TiNb3Cu2Al6 (R3m, #160)
functional: r²SCAN+D3(BJ)-ATM
computed band gap Eg: 0.0 eV

MgHgZn2Te4 (I-4)
functional: PBEsol
elastic modulus C13: 36.71 GPa
elastic modulus C33: 57.12 GPa
elastic modulus C44: 23.61 GPa
VRH Poisson's ratio: 0.327
vL (polycrystal): 3.391 km/s
polycrystalline transverse sound velocity: 1.721 km/s

Ag3Cu (P63/mmc, #194)
functional: SOGGA
electronic DOS in a window of about ±0.2 eV centered on the Fermi energy: 0.316 states/eV per atom

Cs4Si2AsP3 (Cm, #8)
functional: PBEsol
directionally averaged hole effective mass (harmonic mean): 0.711 m0
Voigt–Reuss–Hill shear modulus: 8.59 GPa
Young's modulus E in the Hill approximation: 22.39 GPa
highest Γ-point phonon frequency of the simulation cell: 463.7 1/cm
Cs2SiP2–Cs2SiAs2 mixing energy (Ibam endmembers as reference): 1.131 meV atom⁻¹
VRH Poisson's ratio: 0.304